DFT results

| Crystal | Space group | Functional | m$_{h}$* along a [m_e] | b-axis hole effective mass [m_e] | m$_{h}$* along c [m_e] |
|---|---|---|---|---|---|
| RbLiMg(BH$_{4}$)$_{4}$ | Aea2 | r2SCAN meta-GGA | 4.2 | 6.2 | 9.4 |